Simulation summary

When the point defect Ga_{Sn} in tetragonal La3Sn4Bi in I4/mcm (1-in-16 replacement) is calculated with r2SCAN+SOC (remark: doubtful: it includes the strain energy of another functional's geometry), the energy of substitution is -0.1 eV.
We ran HSE06 on the point defect Al_{In} (4-fold site) in orthorhombic ScIn2S4 in Imma (1-in-8 replacement) (remark: doubtful: it includes the strain energy of another functional's geometry) and found that its energy of substitution is -1.3 eV.
When the point defect Hg_{Au} in tetragonal PdAuAgCu in P4mm (1-in-8 replacement) is calculated with PBEsol, the energy of substitution is 0.1 eV.
We ran r2SCAN on the point defect As_{Se} in monoclinic Pb3S2Se in C2/c (1-in-6 replacement) (remark: doubtful) and found that its energy of substitution is 1.5 eV.